substitutional Ti on the Al sublattice at the Σ3 (112)/[1-10] STGB in L1_2 Al3Sc, replacing the most tightly squeezed aluminum atom, one solute atom for every 1.64 nm²; DFT (r2SCAN) (remark: not checked against measurements); segregation energy E_seg (zero: solute substituting in bulk Al3Sc, negative: bound): -0.13 eV